Calculated properties

Formula; Space group; System; Functional; m_e* [m0]
Sr2TeCl2; P-3m1; -; r2SCAN+rVV10; 0.53
β-BeO; -; [100] axis strained by -3%, remaining dimensions unchanged; LDA; 0.63